Calculated properties

Calculations on Ti2HfCN2 (P3m1, #156) with PBEsol yield a min. optical phonon freq. at Γ (imag. as negative) of 143.7 1/cm, a phonon-induced electrical resistivity parallel to the basal plane at 300 K of 20.81 μΩ-cm, a phonon resistivity ρ_ph parallel to c at T = 300 K of 20.65 μΩ-cm, a dimensionless electron–phonon coupling λ_el-ph of 0.621 and an electron MFP at 300 K of 4.725 nm.